Relaxed structures from a DFT study of interstitial N at the Si core of the basal 30° Shockley partial in SiC (P63mc)

They can include metastable forms and reference structures, such as a clean host or a free molecule. Learned potentials proposed many of the starting structures, and made any amorphous part.

The defect in the dipole's cell (C448NSi448, charge +2, net moment 1 μB), relaxed in r2SCAN:
897
Lattice="19.1785 -20.1684 -0.681 18.2296 20.1684 0.7312 0 0 12.3107" pbc="T T T"
C 20.681 -0.318 0.044
Si 17.136 0.311 0.049
C 15.39 -0.331 0.1
C 25.78 -0.311 0.093
Si 11.865 0.265 0.053
C 17.281 -17.957 0.174
Si 20.843 -17.332 0.186
C 20.891 -15.442 0.241
Si 19.121 -14.807 0.249
Si 19.094 -4.733 0.242
C 19.038 -2.838 0.175
C 24.402 -2.823 0.22
Si 15.484 -2.22 0.204
Si 20.796 -2.207 0.158
C 15.56 -15.434 0.268
C 19.143 -12.913 0.284
C 24.503 -12.925 0.314
Si 15.59 -12.285 0.316
Si 20.928 -12.29 0.289
C 15.593 -10.404 0.322
C 20.932 -10.399 0.305
Si 17.37 -9.772 0.302
Si 22.713 -9.766 0.328
C 17.36 -7.88 0.29
C 22.702 -7.865 0.327
Si 15.58 -7.261 0.302
Si 20.913 -7.25 0.293
C 15.558 -5.377 0.279
C 20.888 -5.359 0.257
Si 13.777 -4.756 0.316
Si 24.453 -4.714 0.299
C 13.737 -2.864 0.282
Si 10.248 -2.319 0.34
Si 26.178 -2.167 0.281
C 13.809 -12.904 0.354
C 10.258 -10.394 0.425
C 26.288 -10.401 0.388
Si 12.038 -9.773 0.373
C 12.032 -7.894 0.357
Si 10.252 -7.286 0.418
Si 26.282 -7.214 0.399
C 10.248 -5.416 0.423
C 26.275 -5.289 0.373
Si 28.07 -9.768 0.453
C 28.065 -7.848 0.477
Si 8.478 -4.786 0.496
Si 29.892 -4.696 0.538
C 8.485 -2.908 0.536
C 31.669 -5.337 0.59
C 29.938 -2.769 0.588
Si 5.001 -2.223 0.648
C 27.129 0.01 0.566
Si 8.667 0.247 0.593
C 3.221 -2.846 0.661
Si 31.777 -2.192 0.677
C 5.076 -0.328 0.746
C 31.923 -0.298 0.813
Si 3.331 0.312 0.771
Si 35.443 0.323 0.821
Si 30.229 0.36 0.894
C 3.429 2.202 0.868
Si 7.053 2.788 0.937
Si 33.761 2.851 0.939
C 8.848 2.115 0.991
C 30.234 2.235 0.985
C 7.092 4.686 0.995
Si 5.306 5.338 0.962
Si 7.113 7.86 1.042
Si 28.513 2.967 1.115
Si 10.698 5.298 1.125
Si 32.03 5.381 1.051
C 10.69 7.215 1.126
C 28.502 4.817 1.153
Si 26.717 5.415 1.242
C 26.713 7.288 1.233
Si 12.472 7.854 1.208
Si 28.49 7.907 1.169
C 12.464 9.758 1.217
Si 24.926 10.398 1.229
C 24.929 12.277 1.224
Si 12.471 12.925 1.246
C 24.986 2.238 1.335
C 12.497 4.686 1.263
C 23.182 4.749 1.334
Si 16.074 5.351 1.335
C 16.052 7.248 1.288
C 21.385 7.262 1.316
Si 17.827 7.877 1.31
Si 23.154 7.893 1.289
C 17.818 9.766 1.295
C 23.151 9.771 1.268
Si 14.248 10.391 1.262
Si 19.597 10.398 1.295
C 14.251 12.297 1.28
C 19.604 12.291 1.299
Si 17.829 12.914 1.307
Si 23.159 12.907 1.27
C 17.854 14.805 1.334
C 23.174 14.789 1.3
Si 16.086 15.436 1.332
Si 21.412 15.429 1.334
C 14.338 2.19 1.433
Si 12.521 2.787 1.361
Si 17.909 2.838 1.443
Si 23.209 2.868 1.392
C 17.864 4.726 1.369
Si 21.4 5.374 1.354
C 16.136 17.334 1.387
Si 17.932 17.962 1.407
C 19.7 2.214 1.451
C 18.014 19.858 1.483
C 18.048 -0.324 1.598
C 23.252 -0.313 1.614
Si 14.446 0.299 1.612
Si 19.788 0.319 1.569
Si 24.936 0.355 1.571
C 19.938 -17.959 1.71
Si 18.18 -17.326 1.725
C 16.385 -2.848 1.744
C 21.706 -2.834 1.722
Si 18.138 -2.213 1.704
Si 23.465 -2.199 1.729
C 12.659 -0.352 1.702
C 18.221 -15.439 1.781
Si 16.457 -14.801 1.809
Si 21.798 -14.814 1.791
C 16.474 -12.913 1.845
C 21.821 -12.916 1.825
Si 18.256 -12.288 1.829
C 18.26 -10.402 1.839
Si 20.039 -9.77 1.841
C 14.693 -7.882 1.849
C 20.028 -7.874 1.833
Si 18.244 -7.255 1.823
C 18.22 -5.367 1.792
C 23.571 -5.344 1.839
Si 16.434 -4.741 1.801
Si 21.766 -4.729 1.793
Si 12.823 -2.235 1.813
Si 12.928 -12.273 1.905
Si 23.609 -12.295 1.851
C 12.928 -10.4 1.902
C 23.61 -10.396 1.873
Si 14.703 -9.77 1.864
Si 25.393 -9.763 1.918
C 25.386 -7.846 1.927
Si 12.912 -7.266 1.884
Si 23.591 -7.24 1.872
C 12.891 -5.381 1.871
Si 11.111 -4.759 1.946
Si 27.179 -4.67 1.929
C 27.184 -2.741 1.864
Si 9.364 -9.775 1.973
C 9.362 -7.902 1.962
Si 7.589 -7.277 2.022
Si 28.965 -7.226 2.034
C 7.597 -5.403 2.045
C 28.972 -5.31 2.047
C 11.064 -2.834 1.954
Si 5.839 -4.751 2.104
Si 7.666 -2.26 2.117
Si 29.029 -2.16 2.124
Si 32.586 -4.726 2.153
C 5.876 -2.858 2.161
C 32.637 -2.825 2.213
Si 2.353 -2.21 2.21
C 7.828 -0.368 2.196
Si 34.446 -2.204 2.254
C 2.425 -0.315 2.287
C 34.542 -0.308 2.349
Si 0.677 0.319 2.307
Si 6.029 0.287 2.275
Si 27.55 0.464 2.311
C 29.247 -0.275 2.358
Si 32.803 0.333 2.38
C 6.128 2.175 2.443
Si 4.349 2.82 2.425
C 32.865 2.219 2.472
Si 31.124 2.87 2.536
C 4.397 4.714 2.484
C 27.612 2.305 2.644
Si 9.781 2.727 2.622
C 9.792 4.647 2.627
C 31.134 4.748 2.594
Si 8.002 5.31 2.56
C 8.009 7.224 2.586
Si 29.379 5.418 2.679
C 29.38 7.289 2.698
Si 9.793 7.85 2.655
C 9.787 9.759 2.681
Si 11.569 10.393 2.746
Si 25.848 2.911 2.825
C 25.831 4.778 2.801
Si 13.393 5.33 2.804
C 13.375 7.234 2.763
C 24.046 7.275 2.827
Si 15.153 7.867 2.814
Si 25.818 7.9 2.778
C 15.143 9.762 2.808
C 20.486 9.769 2.832
C 25.817 9.771 2.759
Si 16.925 10.394 2.83
Si 22.262 10.4 2.811
C 11.568 12.306 2.77
C 16.931 12.292 2.841
C 22.268 12.287 2.811
Si 15.154 12.914 2.828
Si 20.496 12.913 2.839
C 11.606 2.137 2.902
C 15.189 4.715 2.875
C 20.526 4.735 2.907
Si 18.741 5.362 2.9
Si 24.053 5.394 2.854
C 18.721 7.255 2.856
Si 20.492 7.885 2.852
C 15.179 14.809 2.855
C 20.518 14.8 2.867
Si 18.753 15.434 2.883
C 18.798 17.329 2.937
C 17.033 2.206 2.992
C 22.348 2.228 2.96
Si 15.234 2.825 2.961
Si 20.564 2.85 2.975
C 15.396 -0.335 3.145
C 20.671 -0.316 3.144
C 26.019 -0.265 3.11
Si 17.138 0.31 3.109
Si 22.399 0.336 3.118
Si 20.795 -2.205 3.243
C 17.28 -17.957 3.253
Si 20.846 -17.332 3.261
C 15.56 -15.433 3.346
C 20.893 -15.442 3.319
Si 19.122 -14.807 3.326
C 20.888 -5.358 3.339
Si 19.094 -4.733 3.322
C 13.737 -2.868 3.339
C 19.038 -2.838 3.259
C 24.427 -2.801 3.294
Si 15.483 -2.223 3.269
Si 26.206 -2.149 3.331
Si 11.789 0.255 3.302
C 13.81 -12.905 3.431
C 19.144 -12.913 3.362
C 24.501 -12.923 3.392
Si 15.59 -12.285 3.392
Si 20.929 -12.29 3.366
C 15.593 -10.404 3.397
C 20.932 -10.399 3.382
Si 12.037 -9.775 3.448
Si 17.37 -9.772 3.379
Si 22.713 -9.767 3.407
C 12.032 -7.895 3.434
C 17.36 -7.881 3.366
C 22.703 -7.865 3.407
Si 15.58 -7.262 3.38
Si 20.913 -7.249 3.373
C 15.559 -5.378 3.353
Si 13.778 -4.758 3.389
Si 24.464 -4.705 3.375
C 10.257 -10.395 3.502
C 26.288 -10.401 3.466
Si 28.071 -9.77 3.531
Si 10.252 -7.287 3.485
Si 26.28 -7.221 3.479
C 10.246 -5.418 3.493
C 26.273 -5.308 3.454
C 28.066 -7.851 3.555
Si 8.475 -4.792 3.585
Si 29.892 -4.705 3.617
C 8.473 -2.919 3.646
Si 10.227 -2.317 3.6
C 31.67 -5.346 3.668
C 3.223 -2.846 3.732
C 29.931 -2.798 3.666
Si 5.003 -2.223 3.716
Si 31.754 -2.193 3.753
C 5.087 -0.328 3.789
Si 3.337 0.312 3.828
Si 8.594 0.262 3.842
C 31.867 -0.295 3.89
Si 35.438 0.322 3.902
Si 30.134 0.364 3.916
C 3.433 2.202 3.942
Si 7.039 2.803 4.022
Si 33.759 2.852 4.018
Si 5.303 5.343 4.04
C 8.813 2.139 4.087
C 30.218 2.238 4.069
C 7.084 4.696 4.075
Si 32.03 5.379 4.128
Si 7.112 7.86 4.12
C 10.217 -0.508 4.164
Si 28.491 2.913 4.165
C 28.482 4.777 4.223
Si 10.699 5.298 4.199
C 10.69 7.215 4.202
Si 28.487 7.905 4.245
C 12.502 4.69 4.335
Si 26.71 5.41 4.317
C 26.712 7.284 4.31
Si 12.472 7.853 4.286
C 12.464 9.757 4.295
C 23.151 9.772 4.345
Si 14.249 10.39 4.34
Si 24.926 10.398 4.305
C 24.929 12.278 4.3
Si 12.473 12.921 4.324
Si 23.159 12.907 4.345
C 24.995 2.262 4.41
Si 12.534 2.797 4.432
C 17.862 4.726 4.447
C 23.182 4.752 4.412
Si 16.072 5.35 4.414
Si 21.399 5.375 4.432
C 16.051 7.247 4.366
C 21.385 7.264 4.394
Si 17.826 7.877 4.387
Si 23.154 7.895 4.367
C 17.817 9.766 4.372
Si 19.596 10.398 4.372
C 14.252 12.294 4.357
C 19.604 12.291 4.377
Si 17.829 12.913 4.385
C 17.854 14.804 4.413
C 23.175 14.789 4.372
Si 16.085 15.436 4.41
Si 21.413 15.43 4.409
C 14.354 2.192 4.505
C 19.696 2.215 4.53
Si 17.906 2.837 4.522
Si 23.209 2.872 4.471
C 16.136 17.333 4.466
Si 17.931 17.962 4.486
Si 25.086 0.385 4.577
C 18.01 19.858 4.565
C 18.026 -0.322 4.681
C 23.364 -0.295 4.663
Si 14.531 0.298 4.675
Si 19.773 0.32 4.653
C 19.942 -17.96 4.786
Si 18.183 -17.326 4.8
C 16.374 -2.844 4.823
C 21.726 -2.822 4.798
Si 18.13 -2.211 4.783
Si 23.494 -2.187 4.801
C 12.843 -0.367 4.759
C 18.223 -15.438 4.858
Si 16.459 -14.799 4.885
Si 21.795 -14.81 4.87
C 16.475 -12.91 4.922
C 21.819 -12.913 4.904
Si 18.257 -12.288 4.906
Si 23.608 -12.295 4.929
C 18.26 -10.401 4.917
Si 14.707 -9.777 4.942
Si 20.038 -9.769 4.919
C 14.703 -7.896 4.927
C 20.027 -7.873 4.912
Si 18.242 -7.254 4.901
C 12.925 -5.42 4.948
C 18.216 -5.366 4.87
C 23.577 -5.336 4.915
Si 16.429 -4.739 4.88
Si 21.774 -4.722 4.87
C 27.187 -2.738 4.93
Si 12.869 -2.261 4.888
Si 12.926 -12.275 4.98
C 12.927 -10.401 4.979
C 23.61 -10.397 4.952
Si 9.365 -9.77 5.049
Si 25.393 -9.763 4.997
C 9.364 -7.893 5.039
C 25.386 -7.849 5.008
Si 12.928 -7.286 4.962
Si 23.593 -7.236 4.95
Si 11.151 -4.838 5.02
Si 27.181 -4.675 4.999
C 11.164 -3.01 5.023
Si 7.588 -7.279 5.101
Si 28.965 -7.229 5.112
C 7.589 -5.408 5.125
C 28.971 -5.316 5.127
Si 5.829 -4.757 5.182
Si 32.584 -4.725 5.227
C 5.844 -2.872 5.241
Si 7.602 -2.252 5.199
Si 29.017 -2.183 5.193
C 32.632 -2.824 5.286
Si 2.361 -2.21 5.287
Si 34.439 -2.203 5.328
C 7.616 -0.359 5.296
C 2.446 -0.314 5.362
C 29.159 -0.275 5.417
C 34.523 -0.306 5.421
Si 0.689 0.318 5.381
Si 5.932 0.303 5.366
Si 32.775 0.335 5.44
C 6.104 2.189 5.523
C 32.853 2.221 5.547
Si 4.339 2.832 5.505
Si 31.112 2.873 5.606
C 4.391 4.721 5.562
Si 8.004 5.31 5.637
Si 9.8 2.74 5.69
C 9.797 4.654 5.705
C 31.131 4.75 5.669
Si 29.372 5.408 5.746
C 8.009 7.224 5.664
Si 9.793 7.849 5.733
Si 27.597 0.534 5.77
C 27.593 2.326 5.753
C 13.373 7.231 5.842
C 29.376 7.282 5.768
C 9.787 9.758 5.759
C 25.817 9.774 5.835
Si 11.569 10.391 5.824
C 11.568 12.304 5.848
C 10.243 -0.516 5.902
Si 25.82 2.929 5.92
C 25.827 4.787 5.883
Si 13.391 5.327 5.886
Si 24.048 5.4 5.933
C 18.721 7.255 5.934
C 24.045 7.279 5.905
Si 15.153 7.866 5.893
Si 20.492 7.885 5.93
Si 25.818 7.903 5.855
C 15.143 9.761 5.886
C 20.486 9.769 5.91
Si 16.925 10.394 5.908
Si 22.262 10.402 5.889
C 16.931 12.291 5.919
C 22.269 12.289 5.889
Si 15.154 12.913 5.905
Si 20.497 12.914 5.916
C 15.178 14.809 5.933
C 20.52 14.801 5.945
C 11.636 2.155 5.962
C 22.353 2.229 6.033
Si 15.23 2.824 6.042
C 15.188 4.714 5.956
C 20.527 4.736 5.984
Si 18.742 5.362 5.977
Si 18.754 15.434 5.96
C 18.803 17.329 6.014
C 17.03 2.207 6.074
Si 20.567 2.849 6.051
C 20.698 -0.312 6.2
C 26.047 -0.266 6.188
Si 11.865 0.265 6.209
Si 17.132 0.312 6.208
Si 22.44 0.338 6.169
C 17.28 -17.955 6.325
Si 20.844 -17.331 6.341
C 19.044 -2.835 6.331
Si 20.805 -2.201 6.314
C 15.387 -0.33 6.257
C 15.56 -15.431 6.42
C 20.892 -15.441 6.397
Si 19.122 -14.806 6.404
C 19.144 -12.912 6.44
Si 20.929 -12.289 6.444
C 17.359 -7.88 6.445
Si 20.914 -7.247 6.449
C 15.558 -5.377 6.434
C 20.891 -5.354 6.414
Si 19.097 -4.731 6.398
C 13.736 -2.864 6.438
C 24.441 -2.793 6.375
Si 15.483 -2.219 6.36
Si 26.225 -2.161 6.411
C 13.81 -12.902 6.506
C 24.503 -12.926 6.47
Si 15.591 -12.284 6.47
C 15.593 -10.403 6.477
C 20.933 -10.398 6.46
C 26.288 -10.401 6.545
Si 12.037 -9.772 6.527
Si 17.37 -9.771 6.457
Si 22.713 -9.765 6.484
C 12.032 -7.894 6.512
C 22.704 -7.862 6.484
Si 15.58 -7.261 6.457
C 26.278 -5.301 6.533
Si 13.777 -4.756 6.472
Si 24.469 -4.7 6.454
Si 10.247 -2.319 6.495
C 10.257 -10.392 6.576
Si 28.071 -9.769 6.609
C 28.066 -7.851 6.635
Si 10.252 -7.286 6.572
Si 26.282 -7.218 6.557
C 10.248 -5.416 6.578
C 31.669 -5.344 6.744
Si 8.478 -4.786 6.651
Si 29.892 -4.701 6.693
C 8.485 -2.908 6.691
C 29.927 -2.787 6.744
Si 8.667 0.247 6.748
C 3.222 -2.846 6.816
Si 5.001 -2.223 6.803
Si 31.75 -2.193 6.824
C 5.077 -0.329 6.901
Si 3.332 0.312 6.926
C 31.848 -0.292 6.958
Si 35.442 0.324 6.965
Si 30.116 0.377 7.027
C 3.43 2.203 7.023
C 8.848 2.115 7.146
C 30.206 2.25 7.146
Si 7.053 2.787 7.093
Si 33.759 2.855 7.086
Si 5.307 5.338 7.117
C 7.092 4.686 7.151
Si 32.031 5.383 7.201
Si 7.113 7.86 7.198
Si 28.484 2.941 7.287
C 28.484 4.797 7.3
Si 10.698 5.297 7.28
C 10.69 7.215 7.282
Si 28.488 7.91 7.316
C 12.497 4.686 7.419
Si 26.709 5.42 7.399
C 16.052 7.248 7.444
C 26.711 7.292 7.388
Si 12.472 7.853 7.364
Si 23.152 7.897 7.445
C 12.464 9.757 7.373
C 23.15 9.773 7.423
Si 14.248 10.39 7.418
Si 24.926 10.398 7.383
C 14.252 12.294 7.435
C 24.929 12.277 7.378
Si 12.472 12.922 7.4
Si 23.159 12.907 7.425
C 24.989 2.26 7.492
Si 12.521 2.787 7.516
C 17.864 4.727 7.525
C 23.181 4.753 7.491
Si 16.074 5.351 7.491
Si 21.399 5.375 7.51
C 21.384 7.264 7.472
Si 17.827 7.877 7.465
C 17.818 9.766 7.45
Si 19.597 10.398 7.45
C 19.604 12.291 7.455
Si 17.829 12.913 7.462
C 17.854 14.804 7.489
C 23.174 14.789 7.455
Si 16.086 15.436 7.485
Si 21.412 15.429 7.489
C 16.137 17.333 7.538
C 14.337 2.191 7.589
C 19.703 2.215 7.606
Si 17.911 2.838 7.599
Si 23.207 2.871 7.551
Si 17.932 17.963 7.56
C 18.014 19.858 7.633
C 23.353 -0.294 7.722
Si 19.794 0.321 7.719
Si 25.076 0.38 7.669
C 18.052 -0.322 7.751
Si 14.444 0.299 7.768
C 19.938 -17.959 7.863
Si 18.18 -17.325 7.876
C 18.221 -15.438 7.935
Si 21.798 -14.814 7.947
C 18.22 -5.366 7.946
Si 21.774 -4.721 7.947
C 16.387 -2.847 7.898
C 21.726 -2.822 7.873
Si 18.14 -2.211 7.857
Si 23.492 -2.182 7.876
C 12.658 -0.352 7.857
Si 16.457 -14.8 7.962
C 16.474 -12.911 8
C 21.821 -12.915 7.981
Si 18.257 -12.288 7.984
Si 23.609 -12.294 8.006
C 18.26 -10.402 7.994
C 23.611 -10.395 8.028
Si 14.705 -9.768 8.019
Si 20.039 -9.769 7.996
C 14.693 -7.881 8.005
C 20.028 -7.873 7.988
Si 12.912 -7.265 8.039
Si 18.244 -7.254 7.978
Si 23.593 -7.234 8.027
C 12.891 -5.381 8.026
C 23.578 -5.334 7.992
Si 16.435 -4.74 7.956
C 27.196 -2.727 8.013
Si 12.823 -2.234 7.969
Si 12.931 -12.266 8.056
C 12.93 -10.395 8.057
Si 9.364 -9.774 8.127
Si 25.394 -9.761 8.076
C 9.362 -7.901 8.117
C 25.387 -7.843 8.087
Si 11.111 -4.759 8.101
Si 27.186 -4.664 8.079
C 11.064 -2.834 8.109
Si 7.589 -7.277 8.177
Si 28.966 -7.226 8.19
C 7.597 -5.403 8.201
C 28.974 -5.309 8.207
Si 5.839 -4.751 8.259
Si 32.587 -4.725 8.302
C 5.876 -2.858 8.317
Si 7.666 -2.26 8.272
Si 29.026 -2.157 8.279
C 32.638 -2.824 8.355
Si 2.353 -2.21 8.364
Si 34.447 -2.203 8.4
C 7.828 -0.368 8.351
C 2.425 -0.315 8.441
Si 6.029 0.287 8.43
C 29.187 -0.259 8.543
C 34.544 -0.306 8.484
Si 0.678 0.32 8.458
Si 32.807 0.339 8.495
C 6.128 2.175 8.598
C 32.862 2.225 8.616
Si 4.349 2.82 8.58
C 4.397 4.714 8.639
Si 31.123 2.881 8.674
C 31.134 4.757 8.743
Si 8.002 5.31 8.715
C 8.009 7.224 8.742
C 27.598 2.371 8.833
Si 9.781 2.727 8.777
C 9.792 4.647 8.783
Si 29.385 5.443 8.812
C 29.383 7.305 8.839
Si 9.793 7.85 8.81
C 9.787 9.76 8.838
C 13.375 7.234 8.919
Si 25.816 7.905 8.934
C 25.816 9.774 8.913
Si 11.569 10.392 8.902
C 11.569 12.306 8.926
Si 25.833 2.933 8.993
C 15.19 4.715 9.031
C 25.825 4.794 8.962
Si 13.394 5.33 8.96
Si 24.048 5.401 9.012
C 18.721 7.255 9.012
C 24.044 7.28 8.982
Si 15.153 7.867 8.97
Si 20.493 7.885 9.008
C 15.143 9.762 8.964
C 20.486 9.769 8.988
Si 16.926 10.394 8.986
Si 22.262 10.401 8.967
C 16.932 12.292 8.996
C 22.268 12.288 8.967
Si 15.154 12.914 8.983
Si 20.497 12.913 8.994
C 15.179 14.809 9.01
C 20.518 14.8 9.022
Si 18.753 15.434 9.037
C 11.606 2.137 9.058
C 17.034 2.206 9.146
C 22.355 2.226 9.113
Si 15.234 2.825 9.116
Si 20.568 2.848 9.13
C 20.527 4.735 9.063
Si 18.742 5.362 9.056
C 18.798 17.329 9.091
C 25.969 -0.266 9.211
Si 22.435 0.333 9.242
Si 27.624 0.555 9.208
C 15.397 -0.335 9.299
C 20.694 -0.314 9.277
Si 17.14 0.311 9.262
C 17.28 -17.956 9.403
Si 20.845 -17.332 9.416
C 19.042 -2.836 9.41
Si 15.484 -2.223 9.424
Si 20.802 -2.203 9.391
C 15.559 -15.432 9.498
C 20.892 -15.442 9.474
Si 19.121 -14.807 9.481
C 19.143 -12.913 9.517
C 24.501 -12.922 9.547
Si 15.591 -12.284 9.547
Si 20.929 -12.29 9.521
C 20.932 -10.399 9.537
Si 17.37 -9.771 9.534
C 17.36 -7.88 9.521
Si 15.581 -7.26 9.535
Si 20.913 -7.248 9.526
C 15.559 -5.377 9.508
C 20.89 -5.356 9.49
Si 13.778 -4.758 9.544
Si 19.096 -4.731 9.475
Si 24.466 -4.698 9.533
C 13.738 -2.868 9.494
C 24.432 -2.795 9.454
Si 26.204 -2.129 9.473
Si 11.789 0.255 9.457
C 13.809 -12.901 9.585
C 15.593 -10.403 9.552
C 26.289 -10.4 9.622
Si 12.038 -9.772 9.603
Si 22.713 -9.766 9.561
C 12.033 -7.894 9.589
C 22.702 -7.864 9.559
Si 10.252 -7.287 9.641
Si 26.283 -7.211 9.637
C 10.246 -5.418 9.649
C 26.281 -5.285 9.614
C 10.258 -10.392 9.657
Si 28.071 -9.768 9.687
C 28.066 -7.847 9.712
Si 8.475 -4.792 9.74
C 31.672 -5.34 9.822
Si 29.897 -4.698 9.772
C 8.473 -2.919 9.802
C 29.944 -2.775 9.824
Si 10.227 -2.317 9.756
C 3.222 -2.846 9.887
Si 5.002 -2.223 9.872
Si 31.78 -2.194 9.898
C 5.086 -0.328 9.944
C 31.94 -0.297 10.02
Si 3.335 0.312 9.983
Si 8.594 0.262 9.998
Si 35.442 0.324 10.046
Si 30.256 0.37 10.032
C 3.432 2.202 10.097
C 8.813 2.139 10.243
C 30.224 2.247 10.217
Si 7.038 2.803 10.177
Si 33.761 2.854 10.165
C 7.084 4.696 10.23
Si 5.303 5.343 10.196
C 10.217 -0.508 10.32
Si 28.513 3.034 10.313
Si 32.03 5.385 10.281
Si 7.112 7.86 10.275
C 28.508 4.862 10.363
Si 10.7 5.298 10.354
C 10.691 7.215 10.358
Si 12.473 7.853 10.442
Si 28.49 7.91 10.398
C 12.503 4.69 10.49
Si 26.713 5.426 10.475
C 16.051 7.247 10.522
C 26.711 7.296 10.467
Si 17.827 7.876 10.543
Si 23.154 7.895 10.524
C 12.464 9.758 10.451
C 17.818 9.766 10.528
C 23.151 9.773 10.502
Si 14.248 10.391 10.496
Si 19.597 10.398 10.528
Si 24.927 10.399 10.461
C 14.252 12.296 10.513
C 19.604 12.291 10.533
C 24.93 12.278 10.455
Si 12.473 12.924 10.478
Si 17.829 12.914 10.54
Si 23.159 12.907 10.501
C 23.175 14.79 10.528
C 24.999 2.249 10.568
Si 12.535 2.797 10.587
Si 23.215 2.866 10.631
C 17.863 4.725 10.603
C 23.184 4.749 10.569
Si 16.073 5.349 10.569
Si 21.401 5.373 10.589
C 21.386 7.263 10.55
C 17.854 14.805 10.568
Si 16.086 15.437 10.563
Si 21.412 15.43 10.564
C 16.136 17.335 10.617
Si 17.932 17.963 10.639
Si 25.045 0.36 10.744
C 14.355 2.192 10.66
C 19.698 2.213 10.683
Si 17.907 2.836 10.676
C 18.012 19.858 10.715
C 18.032 -0.322 10.829
C 23.327 -0.304 10.808
Si 14.532 0.298 10.829
Si 19.782 0.318 10.796
C 19.94 -17.96 10.941
Si 18.132 -2.211 10.935
C 12.844 -0.367 10.914
Si 18.181 -17.327 10.955
C 18.221 -15.44 11.013
Si 16.456 -14.801 11.041
Si 21.794 -14.811 11.025
C 18.217 -5.366 11.024
Si 16.429 -4.739 11.034
Si 21.77 -4.725 11.024
C 16.375 -2.844 10.976
C 21.717 -2.828 10.95
Si 12.869 -2.261 11.043
Si 23.48 -2.192 10.956
C 16.473 -12.911 11.078
C 21.819 -12.913 11.059
Si 12.93 -12.267 11.137
Si 18.256 -12.288 11.062
Si 23.608 -12.295 11.084
C 12.93 -10.396 11.135
C 18.259 -10.402 11.072
C 23.61 -10.396 11.106
Si 14.709 -9.775 11.097
Si 20.038 -9.77 11.074
C 14.704 -7.894 11.082
C 20.026 -7.874 11.065
Si 12.929 -7.286 11.117
Si 18.242 -7.254 11.056
Si 23.591 -7.239 11.102
C 12.925 -5.42 11.103
C 23.573 -5.343 11.065
C 27.206 -2.653 11.1
Si 9.366 -9.771 11.206
Si 25.393 -9.762 11.152
C 9.365 -7.894 11.195
C 25.386 -7.845 11.162
Si 11.151 -4.838 11.175
Si 27.188 -4.646 11.159
C 11.164 -3.01 11.179
Si 7.588 -7.279 11.257
Si 28.964 -7.223 11.267
C 7.589 -5.408 11.281
C 28.972 -5.3 11.282
Si 5.829 -4.757 11.338
Si 32.588 -4.724 11.383
C 5.843 -2.872 11.396
C 32.641 -2.821 11.44
Si 7.602 -2.252 11.354
Si 2.36 -2.21 11.442
Si 29.068 -2.166 11.358
Si 34.45 -2.202 11.483
C 7.615 -0.359 11.451
C 2.443 -0.314 11.518
Si 0.686 0.318 11.537
Si 5.931 0.303 11.522
Si 27.981 0.664 11.491
N 29.519 -0.251 11.572
C 34.549 -0.307 11.574
Si 32.817 0.339 11.597
C 6.103 2.189 11.678
C 32.866 2.223 11.698
Si 4.338 2.832 11.66
C 4.391 4.721 11.717
Si 9.8 2.74 11.845
Si 31.128 2.878 11.762
C 31.135 4.754 11.824
Si 8.004 5.311 11.792
C 8.009 7.224 11.82
C 27.687 2.445 11.868
C 9.797 4.654 11.86
Si 29.385 5.436 11.908
C 29.383 7.301 11.928
Si 9.793 7.849 11.888
C 9.787 9.76 11.915
C 25.838 4.773 12.039
Si 13.391 5.327 12.041
C 13.373 7.232 11.998
Si 15.153 7.866 12.048
Si 25.819 7.906 12.013
C 15.143 9.762 12.041
C 25.818 9.776 11.992
Si 11.569 10.394 11.979
Si 22.263 10.401 12.045
C 11.567 12.309 12.003
C 22.269 12.289 12.044
C 10.243 -0.516 12.058
C 11.637 2.155 12.117
Si 25.868 2.898 12.064
C 15.188 4.714 12.111
C 20.526 4.734 12.139
Si 18.742 5.362 12.133
Si 24.057 5.392 12.089
C 18.721 7.255 12.089
C 24.048 7.275 12.06
Si 20.493 7.885 12.086
C 20.487 9.769 12.066
Si 16.925 10.394 12.064
C 16.931 12.292 12.074
Si 15.154 12.915 12.061
Si 20.497 12.914 12.072
C 15.179 14.81 12.088
C 20.519 14.801 12.1
Si 18.754 15.435 12.115
C 17.032 2.206 12.228
C 22.35 2.224 12.189
Si 15.23 2.824 12.197
Si 20.566 2.848 12.206
C 18.801 17.331 12.169
Si 22.415 0.332 12.324
